PBE predicts that Cd5Zn3Te8 [Cm] has a calculated direct band gap of 0.651 eV.

PBE gives Mg2Cd2Zn3S7 [R3m] a formation energy from the elements of -0.91 eV/atom.

r²SCAN predicts that cubic WO3 (-3% uniaxial deformation along [110], cell otherwise fixed) (remark: doubtful) has a hole conductivity effective mass (directional harmonic mean) of 1.629 mₑ.

PBE gives Cr2SO9 [Cmmm, no. 65] an atomic volume of 11.9 Å3/atom.